Calculated properties

amorphous In-Ga-Zn oxide (In:Ga:Zn = 4:2:3), 96 O atoms, defect-free, quenched sample 2 by LAK on r²SCAN geometries (remark: such values missed their lab check; a learned potential made the glass) -> avg. ¹⁷O QCC magnitude (C_Q, all sites) 3.38 MHz, site-averaged magnitude of the ¹⁷O NMR quadrupolar coupling C_Q (40 sites with 3 metal atoms in the first coordination shell) 4.56 MHz, site-averaged magnitude of the ¹⁷O NMR quadrupolar coupling C_Q (56 sites with 4 metal atoms in the first coordination shell) 2.55 MHz
Al(CH3)ClF adsorbed on Al-terminated Al3Ti(110) by detailed balance with unit sticking on RPBE//rev-vdW-DF2 (remark: the same calculation in rev-vdW-DF2 missed its lab check on binding energies) -> log10(k_des/s⁻¹) at 200 °C 6.8, log10(k_des/s⁻¹) at 300 °C 8.6, log10(k_des/s⁻¹) at 400 °C 9.8
AlH2(N(CH3)3) adsorbed at the Al/Ir-terminated (110) face of IrAl by RPBE//rev-vdW-DF2 (remark: the same calculation in rev-vdW-DF2 missed its lab check; a bond is so stretched that an adsorbate may be little more than its pieces; some starts fell apart, so it may be short-lived) -> ΔE_f [Al(s), CH4(g), NH3(g), H2(g) reference] 0.98 eV
Mg in place of one Si atom in the top plane of the Si-terminated C54-TiSi2(111) surface, axes a < b < c, Mg relaxes off the site by rev-vdW-DF2 (remark: the clean surface is partly reconstructed) -> perpendicular height of magnesium measured from the outermost atoms of the clean surface 0.60 Å, off-centre displacement of the magnesium atom 0.84 Å, distance from the magnesium atom to its nearest silicon neighbor 2.82 Å, distance from the magnesium atom to its nearest titanium neighbor 2.85 Å, Bader net atomic charge Q(Mg) 0.97 e, largest atomic displacement in the host lattice 0.25 Å
amorphous SiO2 surface with an OH density of 4.1 nm⁻², reaction [C6H4N3]* + Hf(NMe2)4 → NMe2* + [C6H4N3]Hf(NMe2)3 (Hf(NMe2)4 = tetrakis(dimethylamido)hafnium) at a full inhibitor layer of benzotriazole (bound by benzotriazole + OH* → C6H4N3* + H2O; 2.1 per nm²), supercell area of 1.45 nm² by r²SCAN+rVV10 (remark: an unconfirmed saddle; one patch of a glass that a learned potential made; the slab has a lower form) -> shorter reacting Hf-N distance at the transition state 2.49 Å, longer forming-or-breaking Hf-N distance at the TS 2.60 Å, shorter reacting N-Si distance at the transition state 1.84 Å, longer forming-or-breaking N-Si distance at the TS 2.51 Å
monoclinic HfO2 (#14), point defect Rh_Hf, lowest-energy configuration for each charge state by HSE06 (remark: the supercell may bias an open shell's anisotropy; not checked against measurements) -> Fermi level above E_V at which the stable charge state changes between 0 and -1, for a hydrostatic volume change of -1.5% 1.833 eV, Fermi level above E_V at which the stable charge state changes between 0 and -1, for a hydrostatic volume change of +1.5% 1.758 eV, (0/-1) charge transition level above the VBM at -2% biaxial strain in the (001) plane 1.996 eV, (0/-1) charge transition level above the VBM at +2% biaxial strain in the (001) plane 1.675 eV, defect level E(0/-1) − E_v, uniaxially stressed along [100] to -1% strain 1.831 eV, defect level E(0/-1) − E_v, uniaxially stressed along [100] to +1% strain 1.733 eV
Al(acac)(CH3) adsorbed on Al-terminated RuAl(100), acac: acetylacetonate by optB88-vdW//rev-vdW-DF2 (remark: the same calculation in rev-vdW-DF2 missed its lab check) -> ΔE_f [Al(s), CH4(g), H2O(g), H2(g) reference] 1.47 eV
tetragonal Ru2Al3 (#139), Al randomly substituted for Ru, 3.0 defects per 100 lattice sites, i.e. 8% of the Ru sublattice by r²SCAN on PBEsol geometries -> density of states at the Fermi level 0.26 states/(eV atom)